DFT (PBEsol) gives MnP-type palladium monosilicide (+1.5% biaxial strain parallel to (010)) a mean density of states in a window of roughly ±0.2 eV centred on E_F of 0.286 states/eV per atom, a total energy per atom referenced to zero strain of 2.254 meV per atom and a mean biaxial stress (tension positive) of 1.314 GPa.

revPBE predicts that cubic trivanadium silicide has a mean density of states in a window of roughly ±0.2 eV centred on E_F of 1.480 states/eV per atom.

DFT (PBE) predicts that monoclinic GeSi3O8 (C2/m) (+1% biaxial strain parallel to (100)) has a mean atomic volume of 8.5 A^3/atom.

HSE06@PBE gives InAlO3 (R3c) (+2% biaxial strain in the (0001) plane) a calculated direct band gap of 3.561 eV.